Computed values

amorphous indium gallium zinc oxide with an atomic ratio of In:Ga:Zn = 1:2:1, Zn atom (bonded to 3 O; to 4 O without the defect; 2.60 Å from the defect) at interstitial H (charge -1; as H on metal; nearest metals Ga at 1.6 Å, Zn at 2.2 Å, Zn at 2.6 Å, Ga at 3.1 Å and Ga at 3.2 Å)
functional: LAK on r2SCAN geometries
remark: such values missed their lab check; a learned potential made the glass; usually not the lowest form at this charge; includes a lasting rearrangement of the glass
quadrupole coupling C_Q of ⁶⁷Zn: 46.4 MHz

amorphous In-Zn oxide (In:Zn = 1:2), Zn atom (bonded to 4 O; 2.94 Å from the defect) at an O vacancy with one H 2.9 Å away (charge -1; as H on metal; the missing O was bonded to 4 Zn; the metals nearest to the vacant site are Zn at 1.5 Å, Zn at 1.6 Å, Zn at 1.8 Å, Zn at 2.3 Å and Zn at 3.2 Å)
functional: LAK on r2SCAN geometries
remark: such values missed their lab check; a learned potential made the glass; it may ionize in a larger cell; metals trap two of the electrons, and in HSE06 such forms are almost never as stable as charge +1
quadrupole coupling C_Q of ⁶⁷Zn: 35.3 MHz

amorphous In-Ga-Zn oxide (In:Ga:Zn = 3:2:1), Zn atom (bonded to 4 O at 1.90 to 2.12 Å), defect-free, quenched sample 4
functional: HSE06 on r2SCAN geometries
remark: such values missed their lab check; a learned potential made the glass
quadrupole coupling C_Q of ⁶⁷Zn: 26.8 MHz

amorphous indium gallium zinc oxide with an atomic ratio of In:Ga:Zn = 5:1:6, Zn atom (bonded to 4 O; 3.74 Å from the defect) at an O vacancy (charge 0; the missing O was bonded to 4 Zn; nearest metals Zn at 1.5 Å, Zn at 1.6 Å, Zn at 1.7 Å, Zn at 2.9 Å and Zn at 3.2 Å)
functional: LAK on r2SCAN geometries
remark: such values missed their lab check; a learned potential made the glass
quadrupole coupling C_Q of ⁶⁷Zn: 23.8 MHz

amorphous ternary oxide containing indium and zinc in a mole ratio of 2 to 1, Zn atom (bonded to 4 O; 3.36 Å from the defect) at an O vacancy (charge +2; the missing O was bonded to 2 In and 1 Zn; nearest metals In at 2.1 Å, Zn at 2.4 Å, In at 3.0 Å, Zn at 3.0 Å and In at 3.2 Å)
functional: HSE06 on r2SCAN geometries
remark: such values missed their lab check; a learned potential made the glass; includes a lasting rearrangement of the glass
quadrupole coupling C_Q of ⁶⁷Zn: -32.8 MHz

amorphous In-Ga-Zn oxide (In:Ga:Zn = 4:1:1), Zn atom (with a share of the trapped electrons; neighbours O at 1.90, 2.03 and 2.15 Å; nearest metal Ga at 2.41 Å; 1.73 Å from the defect) at an O vacancy (charge 0; the missing O was bonded to 2 In, 1 Ga and 1 Zn; nearest metals Zn at 1.7 Å, Ga at 2.0 Å, In at 2.4 Å, In at 2.6 Å and Ga at 3.2 Å)
functional: LAK on r2SCAN geometries
remark: such values missed their lab check; a learned potential made the glass
quadrupole coupling C_Q of ⁶⁷Zn: 28.0 MHz
field-gradient asymmetry η: 0.46

amorphous ternary oxide containing gallium and zinc in a mole ratio of 1 to 1, Zn atom (bonded to 4 O at 1.89 to 2.22 Å), defect-free, quenched sample 7
functional: r2SCAN meta-GGA
remark: such values missed their lab check; a learned potential made the glass
quadrupole coupling C_Q of ⁶⁷Zn: 45.8 MHz
field-gradient asymmetry η: 0.67

amorphous Ga-Zn oxide (Ga:Zn = 1:2), Zn atom (bonded to 4 O; 2.60 Å from the defect) at interstitial H (charge -1; as a hydroxyl; nearest metals Zn at 2.2 Å, Zn at 2.4 Å, Zn at 2.5 Å, Zn at 2.6 Å and Zn at 2.7 Å)
functional: LAK on r2SCAN geometries
remark: such values missed their lab check; a learned potential made the glass; metals trap two of the electrons, and in HSE06 such forms are almost never as stable as charge +1; includes a lasting rearrangement of the glass
quadrupole coupling C_Q of ⁶⁷Zn: 36.4 MHz

amorphous ternary oxide containing gallium and zinc in a mole ratio of 2 to 1, Zn atom (bonded to 5 O; 2.59 Å from the defect) at interstitial H (charge +1; as a hydroxyl; nearest metals Ga at 2.3 Å, Zn at 2.4 Å, Ga at 2.5 Å, Ga at 2.5 Å and Zn at 2.6 Å)
functional: HSE06 on r2SCAN geometries
remark: such values missed their lab check; a learned potential made the glass
quadrupole coupling C_Q of ⁶⁷Zn: 26.1 MHz

amorphous indium gallium zinc oxide with an atomic ratio of In:Ga:Zn = 2:1:3, Zn atom (bonded to 5 O; 3.52 Å from the defect) at interstitial H (charge +1; as a hydroxyl; nearest metals In at 2.4 Å, Zn at 2.4 Å, Zn at 2.5 Å, Zn at 2.6 Å and Zn at 2.7 Å)
functional: LAK on r2SCAN geometries
remark: such values missed their lab check; a learned potential made the glass
quadrupole coupling C_Q of ⁶⁷Zn: 15.8 MHz

amorphous ternary oxide containing indium and zinc in a mole ratio of 1 to 5, Zn atom (bonded to 4 O; 3.98 Å from the defect) at an O vacancy holding two H (charge 0; as two H on metals; the missing O was bonded to 4 Zn; nearest metals Zn at 1.9 Å, Zn at 1.9 Å, Zn at 2.3 Å, Zn at 2.4 Å and Zn at 3.1 Å)
functional: LAK on r2SCAN geometries
remark: such values missed their lab check; a learned potential made the glass
quadrupole coupling C_Q of ⁶⁷Zn: 22.4 MHz

amorphous ternary oxide containing indium and zinc in a mole ratio of 1 to 1, Zn atom (bonded to 4 O; 2.86 Å from the defect) at interstitial H (charge +1; as a hydroxyl; nearest metals Zn at 2.5 Å, Zn at 2.5 Å, In at 2.6 Å, Zn at 2.9 Å and Zn at 2.9 Å)
functional: r2SCAN meta-GGA
remark: such values missed their lab check; a learned potential made the glass
quadrupole coupling C_Q of ⁶⁷Zn: 26.8 MHz
field-gradient asymmetry η: 0.46